Calculated properties

We ran G0W0@ωB97X-D3(BJ)//ωB97X-D3(BJ) on gaseous Nb(iPr)F4 (name: tetrafluoro(isopropyl)niobium) (remark: not checked against measurements) and found that its binding energy of occupied level 13 (counted from the highest, with levels of like energy grouped) is 16.7 eV, its binding energy of occupied level 14 (counted from the highest, with levels of like energy grouped) is 16.8 eV, its binding energy of occupied level 15 (counted from the highest, with levels of like energy grouped) is 17.3 eV, its binding energy of occupied level 16 (counted from the highest, with levels of like energy grouped) is 19.8 eV, its binding energy of occupied level 17 (counted from the highest, with levels of like energy grouped) is 23.0 eV and its binding energy of occupied level 18 (counted from the highest, with levels of like energy grouped) is 25.4 eV.
When F on N's site near the interface of Si3N4 on the polar faces of GaN (6.1 Å into the GaN from interface 1, the Ga face, (0001), of GaN against Si3N4) is calculated with TASK (remark: one site in one model; shallow levels aren't counted), the stable charge with the Fermi level at the VBM of GaN is 2 e and the stable charge with the Fermi level at the CBM of GaN is 0.00 e.
We ran B3LYP-D4/C-PCM on the first intermediate in the aqueous cleavage of the Si-Si bond of SiH2-Si on an edge of a ten-atom cage cut from silicon and capped with H, as on a (100) face (a cluster model of silicon) by NH2O⁻ (3 further explicit waters, etchant at 1 mol/L, associative path; at this point: adduct) and found that its Si-Si distance (bond to the leaving group) is 2.358 Å, its Si-O distance (new bond) is 1.890 Å and its angle between the new bond and the bond to the leaving group is 93 degrees.
We ran G0W0@ωB97X-D3(BJ)//ωB97X-D3(BJ) on gaseous Ir(EtCp)(cod) (name: (1,5-cyclooctadiene)(ethylcyclopentadienyl)iridium) (remark: not checked against measurements) and found that its binding energy of occupied level 31 (counted from the highest, with levels of like energy grouped) is 27.1 eV.
When a substitutional Ir impurity in diamond (carbon) (net spin 0 μB at charge +1 and 1 μB at charge 0) is calculated with r²SCAN (remark: such values missed their lab check), the emission width at 0 K (electron capture at charge +1) is 0.15 eV and the emission width at 0 K (hole capture at charge 0) is 0.23 eV.
We ran LAK on r²SCAN geometries on an O atom (bonded to 3 In; 3.51 Å from the defect) at an O vacancy with one H 2.4 Å away (charge -1; as H on metal; the missing O was bonded to 2 In, 1 Ga and 1 Zn; the metals nearest to the vacant site are In at 1.5 Å, In at 1.8 Å, Zn at 2.6 Å, Ga at 2.9 Å and Zn at 3.7 Å) in amorphous oxide with a metal composition of In:Ga:Zn = 5:1:3 (remark: such values missed their lab check; a learned potential made the glass; it may ionize in a larger cell; metals trap two of the electrons, and in HSE06 such forms are almost never as stable as charge +1) and found that its quadrupole coupling C_Q of ¹⁷O is 5.15 MHz.
When gaseous Ge(dmae)2 (name: bis(2-dimethylaminoethoxo)germanium) is calculated with PBE0-D3(BJ)//ωB97X-D3(BJ) (remark: not checked against measurements; the ion is at best metastable), the adiabatic electron affinity (the anion is rearranged) is -0.51 eV and the anion vertical detachment energy (the anion is rearranged) is 0.78 eV.
We ran transition-state theory on RPBE with r²SCAN+rVV10's prefactor on a single Co adatom on Al(111) with Zn in a quarter of its top layer (remark: not checked against measurements; the search for paths was incomplete; a lower route may have been missed; the adatom is metastable, as it's lower once it enters or rearranges the surface; a saddle lies slightly off the traced path; functionals disagree on its spin; the added element's arrangement is assumed; the prefactor is assumed, and may be tenfold off; only a scale, as the barrier is under 3 kT) and found that its rate per path of exchange with a surface atom (400 °C) is 2.3e+11 s⁻¹.
When CHOH adsorbed on the (111) face of iridium with an existing adlayer of 1.2 EtCp/nm² (1.61 nm² cell) is calculated with rev-vdW-DF2 (remark: this method missed its lab check on clean surfaces; the clean surface's cell may differ in width), the change in adsorption energy from the clean surface (positive if weaker) is 0.12 eV.
When dissolved Na in Ni2Si (Pnma) (rich limits set by the pure elements or spontaneous vacancies, ignoring other compounds) is calculated with PBEsol on r²SCAN geometries (remark: the same calculation in r2SCAN missed its lab check), the equilibrium activation energy of diffusion by Ni vacancies, from its most stable site (Ni-rich) is 3.90 eV and the equilibrium activation energy of diffusion by Ni vacancies, from its most stable site (Si-rich) is 1.58 eV.
We ran B3LYP-D4/C-PCM with no outer waters on aqueous-phase [Zr(C<sub>6</sub>H<sub>12</sub>NO<sub>3</sub>)(OH)(H<sub>2</sub>O)] (distorted octahedral, singlet, ligand bound by 3 alcohol O and 1 amine N; ligand, in any protonation state: triethanolamine) and found that its bond length from Zr to the ligand's alcohol O is 2.034 Å, its bond length from Zr to the ligand's amine N is 2.571 Å, its bond length from Zr to hydroxide is 2.021 Å and its bond length from Zr to water is 2.385 Å.
When an O atom (bonded to 1 In, 1 Ga and 1 Zn; 3.92 Å from the defect) at interstitial H (charge +1; as a hydroxyl; nearest metals Ga at 2.4 Å, Ga at 2.8 Å, Ga at 2.8 Å, Zn at 2.8 Å and Ga at 2.9 Å) in amorphous oxide with a metal composition of In:Ga:Zn = 1:2:1 is calculated with HSE06 on r²SCAN geometries (remark: such values missed their lab check; a learned potential made the glass; includes a lasting rearrangement of the glass), the quadrupole coupling C_Q of ¹⁷O is 4.82 MHz.
When Al-site Zr complexed with Al-site Zr in α-aluminum oxide (in its lowest form at each charge) is calculated with DD-r²SCAN (remark: not checked against measurements), the relaxation volume (charge +1, Fermi level at the valence band top) is 22.1 Å³ and the relaxation volume (charge +1, Fermi level at the conduction band bottom) is 30.2 Å³.
When P-site Ge in 3C-gallium phosphide (net spin 1 μB at charge 0 and 0 μB at charge -1) is calculated with r²SCAN (remark: depends on the cell's size), the mass-weighted displacement ΔQ between the charge states (0/-1) is 0.99 amu^½ Å and the largest displacement of an atom between the charge states (0/-1) is 0.05 Å.
When the third transition state in the aqueous cleavage of the Si-O bond of SiF3-OSiH3 (a cluster model of SiO2) by HF2⁻ (2 further explicit waters, etchant at 1 mol/L, associative path; at this point: 2 H transfers) is calculated with ωB97M-V/SMD//B3LYP-D4, the Si-O Wiberg bond order (bond to the leaving group) is 0.56, the intrinsic atomic orbital charge on the central Si is 1.98 e and the intrinsic atomic orbital charge on the leaving O is -1.04 e.
We ran HSE on S on C's site next to vanadium (V, which isn't a vacancy) on Si's site in 4H-SiC (P63mc) (4H polytype, charge 0, spin 3/2, on the quasi-cubic site of C and the quasi-cubic site of Si, about Cs symmetry, nucleus: S with 3 Si at 2.17 Å and 1 V at 2.30 Å, part of the defect, 2.3 Å from the atom with the most spin) (remark: the isotropic part lacks core polarization) and found that its isotropic ³³S hyperfine coupling a is -9.23 MHz and its axial ³³S hyperfine coupling b (A∥ = a + 2b) is -0.17 MHz.